First-principles data

Calculations on Sc on the Zr site complexed with Ta on the Zr site (ScZr–TaZr) in m-ZrO$_{2}$ (charge -1, spin 1/2, about C1 symmetry, nucleus: Ta with 7 O at 2.02 to 2.24 Å, part of the defect and with the most spin) with DD-PBE0 on HSE06 geometries (remark: transition-metal guests' couplings missed their lab check; much of the isotropic part may be the PAW potential's error; the PAW potential made test molecules' isotropic parts too large; the orbital term is left out, and may be large; the isotropic part lacks core polarization) yield an A$_{iso}$(¹⁸¹Ta) of -496 MHz. With HSE06, we obtain for interstitial Ta in alpha-Al2O3 in R-3c (charge 0, spin 1/2, about C1 symmetry, nucleus: Ta with 6 O at 2.16 to 2.22 Å and 2 Al at 2.31 Å, part of the defect and with the most spin) (remark: transition-metal guests' couplings missed their lab check; much of the isotropic part may be the PAW potential's error; the PAW potential made test molecules' isotropic parts too large; the orbital term is left out, and may be large; the isotropic part lacks core polarization; in a test radical the isotropic part was over 25% off the all-electron value) an A$_{iso}$(¹⁸¹Ta) of -289 MHz.